Computed values

Calculations on O-site Br (Br(O)) in ZnO (+1 charge state, 1 × 10²⁰ defects per cm³, excluding phonon scattering by free carriers) with PBEsol (partly with r2SCAN force constants) + T-matrix and Boltzmann transport (remark: the same calculation in r2SCAN missed its lab check on dopants that give free carriers) yield an average phonon-defect scattering rate at 1.5 THz due to the mass difference only of 1.1 ns⁻¹, an average phonon-defect scattering rate at 2 THz due to the mass difference only of 4.7 ns⁻¹, an average phonon-defect scattering rate at 3 THz due to the mass difference only of 15 ns⁻¹ and an average phonon-defect scattering rate at 4 THz due to the mass difference only of 8.4 ns⁻¹.

Calculations on W on Si's site in diamond cubic Si (space group Fd-3m) (charge -1, 1 unpaired electron, no free-carrier scattering, 1e20 defects/cm³) with r2SCAN + T-matrix and Boltzmann transport (remark: this method missed its lab check on dopants that give free carriers; leaves out scattering by the defect's spin or reorientation; sensitive to a small gap between the defect's levels) yield an average phonon-defect scattering rate at 1 THz due to the mass difference only of 1.1 ns⁻¹, an average phonon-defect scattering rate at 1.5 THz due to the mass difference only of 9.5 ns⁻¹, an average phonon-defect scattering rate at 2 THz due to the mass difference only of 96 ns⁻¹, an average phonon-defect scattering rate at 3 THz due to the mass difference only of 180 ns⁻¹, an average phonon-defect scattering rate at 4 THz due to the mass difference only of 78 ns⁻¹ and an average phonon-defect scattering rate at 6 THz due to the mass difference only of 73 ns⁻¹.

With r2SCAN + T-matrix and Boltzmann transport, we obtain for Mg on Zn's site in ZnInGaO4 (space group R3m) (ordered model, neutral, 1e20 defects/cm³) (remark: this method missed its lab check; the real, disordered material conducts heat much less well) an average phonon-defect scattering rate at 1.5 THz due to the mass difference only of 0.19 ns⁻¹.

Calculations on Si-site Nb (Nb(Si)) in 4H-SiC (space group P63mc) (1×10²⁰ defects per cm³ on Si k sites of the 4H polytype, -1 charge state, 2 unpaired electrons each, excluding scattering by free carriers) with r2SCAN + T-matrix and Boltzmann transport (remark: this method missed its lab check on dopants that give free carriers; leaves out scattering by the defect's spin or reorientation; rough, as its electronic state depends on the k-points) yield an average phonon-defect scattering rate at 2 THz due to the mass difference only of 0.46 ns⁻¹, an average phonon-defect scattering rate at 3 THz due to the mass difference only of 3.1 ns⁻¹, an average phonon-defect scattering rate at 4 THz due to the mass difference only of 16 ns⁻¹, an average phonon-defect scattering rate at 6 THz due to the mass difference only of 300 ns⁻¹, an average phonon-defect scattering rate at 8 THz due to the mass difference only of 95 ns⁻¹ and an average phonon-defect scattering rate at 12 THz due to the mass difference only of 59 ns⁻¹.

With PBEsol (partly with r2SCAN force constants) + T-matrix and Boltzmann transport, we obtain for As on Zn's site in ZnTe (space group F-43m) (charge +1, no free-carrier scattering, 1e20 defects/cm³) (remark: the same calculation in r2SCAN missed its lab check on dopants that give free carriers; from a small supercell, whose images affect the defect strongly) an average phonon-defect scattering rate at 0.5 THz due to the mass difference only of 0.00059 ns⁻¹, an average phonon-defect scattering rate at 1 THz due to the mass difference only of 0.020 ns⁻¹, an average phonon-defect scattering rate at 1.5 THz due to the mass difference only of 0.37 ns⁻¹ and an average phonon-defect scattering rate at 2 THz due to the mass difference only of 0.39 ns⁻¹.

With r2SCAN + T-matrix and Boltzmann transport, we obtain for substitutional Co (Co(C)) in cubic diamond (C) (charge state -2, 3 unpaired electrons, free-carrier scattering neglected, defect concentration 1 × 10²⁰ cm⁻³) (remark: this method missed its lab check on dopants that give free carriers; leaves out scattering by the defect's spin or reorientation) an average phonon-defect scattering rate at 4 THz due to the mass difference only of 0.83 ns⁻¹, an average phonon-defect scattering rate at 6 THz due to the mass difference only of 6.3 ns⁻¹, an average phonon-defect scattering rate at 8 THz due to the mass difference only of 42 ns⁻¹, an average phonon-defect scattering rate at 12 THz due to the mass difference only of 350 ns⁻¹, an average phonon-defect scattering rate at 16 THz due to the mass difference only of 86 ns⁻¹ and an average phonon-defect scattering rate at 24 THz due to the mass difference only of 74 ns⁻¹.

Calculations on O-site N (N(O)) in corundum-type Ga2O3 (q = +5, N relaxed off-site to a vacancy–interstitial-like geometry, no electron–phonon scattering, defect density 1e20 cm⁻³) with HSE06 (partly with r2SCAN force constants) + T-matrix and Boltzmann transport (remark: the same calculation in r2SCAN missed its lab check on dopants that give free carriers) yield an average phonon-defect scattering rate at 1.5 THz due to the mass difference only of 0.00018 ns⁻¹, an average phonon-defect scattering rate at 2 THz due to the mass difference only of 0.00053 ns⁻¹, an average phonon-defect scattering rate at 3 THz due to the mass difference only of 0.0023 ns⁻¹, an average phonon-defect scattering rate at 4 THz due to the mass difference only of 0.0050 ns⁻¹, an average phonon-defect scattering rate at 6 THz due to the mass difference only of 0.0042 ns⁻¹ and an average phonon-defect scattering rate at 8 THz due to the mass difference only of 0.13 ns⁻¹.

Calculations on Si-site B (B(Si)) in beta-Si3N4 (charge state q = 0, spin S = 1/2, defect density 1×10²⁰ cm⁻³) with HSE06 (partly with r2SCAN force constants) + T-matrix and Boltzmann transport (remark: the same calculation in r2SCAN missed its lab check; leaves out scattering by the defect's spin or reorientation; this method makes the pure crystal's conductivity far too high) yield an average phonon-defect scattering rate at 2 THz due to the mass difference only of 0.046 ns⁻¹, an average phonon-defect scattering rate at 3 THz due to the mass difference only of 0.30 ns⁻¹, an average phonon-defect scattering rate at 4 THz due to the mass difference only of 0.72 ns⁻¹, an average phonon-defect scattering rate at 6 THz due to the mass difference only of 3.9 ns⁻¹, an average phonon-defect scattering rate at 8 THz due to the mass difference only of 13 ns⁻¹ and an average phonon-defect scattering rate at 12 THz due to the mass difference only of 22 ns⁻¹.

Calculations on Al-site vanadium in corundum (Al2O3) (+2 charge state, 1 × 10²⁰ defects per cm³, excluding phonon scattering by free carriers) with HSE06 (partly with r2SCAN force constants) + T-matrix and Boltzmann transport (remark: the same calculation in r2SCAN missed its lab check on dopants that give free carriers) yield an average phonon-defect scattering rate at 2 THz due to the mass difference only of 0.063 ns⁻¹, an average phonon-defect scattering rate at 3 THz due to the mass difference only of 0.38 ns⁻¹, an average phonon-defect scattering rate at 4 THz due to the mass difference only of 1.6 ns⁻¹, an average phonon-defect scattering rate at 6 THz due to the mass difference only of 25 ns⁻¹, an average phonon-defect scattering rate at 8 THz due to the mass difference only of 59 ns⁻¹ and an average phonon-defect scattering rate at 12 THz due to the mass difference only of 29 ns⁻¹.

With PBEsol (partly with r2SCAN force constants) + T-matrix and Boltzmann transport, we obtain for In-site Ni (Ni(In)) in bixbyite In2O3 (In site of S6 symmetry, q = -1, 2 unpaired e⁻, no free-carrier scattering, n_d = 1×10²⁰ cm⁻³) (remark: the same calculation in r2SCAN missed its lab check on dopants that give free carriers; leaves out scattering by the defect's spin or reorientation) an average phonon-defect scattering rate at 0.5 THz due to the mass difference only of 0.0040 ns⁻¹, an average phonon-defect scattering rate at 1 THz due to the mass difference only of 0.062 ns⁻¹, an average phonon-defect scattering rate at 1.5 THz due to the mass difference only of 0.32 ns⁻¹, an average phonon-defect scattering rate at 2 THz due to the mass difference only of 1.1 ns⁻¹, an average phonon-defect scattering rate at 3 THz due to the mass difference only of 10 ns⁻¹ and an average phonon-defect scattering rate at 4 THz due to the mass difference only of 23 ns⁻¹.

Calculations on Ti on Al's site in AlSb (space group F-43m) (charge -1, 2 unpaired electrons, no free-carrier scattering, 1e20 defects/cm³) with r2SCAN + T-matrix and Boltzmann transport (remark: this method missed its lab check on dopants that give free carriers; leaves out scattering by the defect's spin or reorientation) yield an average phonon-defect scattering rate at 0.5 THz due to the mass difference only of 0.0020 ns⁻¹, an average phonon-defect scattering rate at 1 THz due to the mass difference only of 0.043 ns⁻¹, an average phonon-defect scattering rate at 1.5 THz due to the mass difference only of 0.53 ns⁻¹, an average phonon-defect scattering rate at 2 THz due to the mass difference only of 2.5 ns⁻¹ and an average phonon-defect scattering rate at 3 THz due to the mass difference only of 2.0 ns⁻¹.

Calculations on Al-site Pd (Pd(Al)) in AlN (-3 charge state, 1 × 10²⁰ defects per cm³, excluding phonon scattering by free carriers) with HSE06 (partly with r2SCAN force constants) + T-matrix and Boltzmann transport (remark: the same calculation in r2SCAN missed its lab check on dopants that give free carriers; from a small supercell, whose images affect the defect strongly; rough, as an atom is too loosely held to be harmonic) yield an average phonon-defect scattering rate at 2 THz due to the mass difference only of 1.4 ns⁻¹, an average phonon-defect scattering rate at 3 THz due to the mass difference only of 11 ns⁻¹, an average phonon-defect scattering rate at 4 THz due to the mass difference only of 88 ns⁻¹, an average phonon-defect scattering rate at 6 THz due to the mass difference only of 170 ns⁻¹, an average phonon-defect scattering rate at 8 THz due to the mass difference only of 60 ns⁻¹ and an average phonon-defect scattering rate at 12 THz due to the mass difference only of 67 ns⁻¹.